DFT results

Calculations on Mo2Mn3Si in R-3m with r2SCAN+rVV10 yield a formation energy per atom of -0.19 eV per atom. With PBEsol+D3(BJ), we obtain for CsNaSeF6 in P312 a formation energy per atom of -2.30 eV per atom. Calculations on BaSrTiNbO6 in F-43m with SCAN yield a cell volume per atom of 13.0 Å^3/atom. Calculations on BaNiPF in P4/nmm ((001)-plane biaxial strain: -1.6%) with DFT (r2SCAN) yield a cell volume per atom of 18.4 Å^3/atom. With DFT (r2SCAN), we obtain for ZnInAl3 in Cm a lowest Γ-point phonon frequency excluding acoustic modes (imaginary reported as negative) of 60.25 cm^-1. Calculations on AlBAs2 in P-4m2 ((001)-plane biaxial strain: -0.75%) with DFT (PBEsol) (remark: without LO-TO splitting) yield a highest Γ-point phonon frequency of 628 cm^-1. With HSEsol, we obtain for Ta5Re in P4/mmm a calculated Eg of 0.00 eV. With DFT (PBEsol), we obtain for Sb3Al2N5 in I-4m2 (remark: doubtful: two programs disagree under PBEsol) a formation energy per atom of -0.10 eV per atom.